r2SCAN + SOC run on SrNb₂O₄ [Pbcm] finished: intrinsic carrier density at 900 K = 3.9e+16 per cm³
HSE06 hybrid DFT run on Sc₂TiO₅ [Cmcm] finished: ε_inf = 4.07, refractive index n = 2.02, refractive index anisotropy (Δn) = 0.061, sub-bandgap reflectance = 0.114, electronic polarizability αe = 12.1 Å³ per formula unit
r2SCAN + SOC run on MgHgS2 [P-4m2], holes finished: thermoelectric power (TEP) at 600 K with doping of 1e+18 per cubic centimetre = 695 μV/K, thermoelectric power (TEP) at 600 K with doping of 1e+19 per cubic centimetre = 498 μV/K, thermoelectric power (TEP) at 600 K with doping of 1e+20 per cubic centimetre = 304 μV/K, thermoelectric power (TEP) at 600 K with doping of 1e+21 per cubic centimetre = 143 μV/K
r2SCAN+U run on Fe3O2F2 [Pmma] (remark: has imaginary modes; without LO-TO splitting) finished: highest phonon wavenumber at q = 0 (without LO–TO splitting) = 626 cm^-1
r2SCAN + SOC run on wurtzite BeS, p-type transport finished: thermoelectric power (TEP) at 900 K with doping of 1e+18 per cubic centimetre = 703 μV/K, thermoelectric power (TEP) at 900 K with doping of 1e+19 per cubic centimetre = 505 μV/K, thermoelectric power (TEP) at 900 K with doping of 1e+20 per cubic centimetre = 311 μV/K, thermoelectric power (TEP) at 900 K with doping of 1e+21 per cubic centimetre = 142 μV/K
r2SCAN meta-GGA run on CdV₂O₆ [C2/m] finished: strongest IR peak position = 510 cm^-1, intensity of the strongest IR band = 3099 km/mol, summed IR intensity ΣI_IR = 9442 km/mol, largest ωLO among the polar modes = 1038 cm^-1
r2SCAN meta-GGA run on clinocervantite (SbO₂), T/K = 300 finished: a-axis lattice thermal conductivity of a single 100 nm grain = 6.6 W/m·K, phonon thermal conductivity in the b direction inside one 100 nm grain = 4.7 W/m·K, intragranular κ_lat along the c axis (grain size 100 nm) = 6.9 W/m·K
r2SCAN meta-GGA run on AlN [F4̄3m] finished: maximum thickness-shear electromechanical coupling coefficient k² = 1.8 %, max. e31,f (clamped film) = 0.51 C m⁻², highest figure of merit for piezoelectric energy harvesting = 3.6 GPa
r2SCAN + SOC run on Ho₂O₂(CN₂) [P3̄m1], p-type transport finished: maximum power factor divided by relaxation time at 300 K = 17 ×10¹⁰ W/(m K² s), maximum power factor divided by relaxation time at 600 K = 37 ×10¹⁰ W/(m K² s), maximum power factor divided by relaxation time at 900 K = 52 ×10¹⁰ W/(m K² s)
r2SCAN meta-GGA run on Cu₄FeGe₂S₇ [C2], T/K = 300 finished: frequency at 50% cumulative lattice thermal conductivity = 38 cm^-1, frequency at 90% cumulative lattice thermal conductivity = 62 cm^-1
r2SCAN meta-GGA run on CdP₂O₆ [C2/c] finished: largest ωLO among the polar modes = 1360 cm^-1
r2SCAN meta-GGA run on Ca₂HfO₄ [Pbca] finished: average on-site force constant of Ca = 140 N/m, average on-site force constant of Hf = 380 N/m, average on-site force constant of O = 174 N/m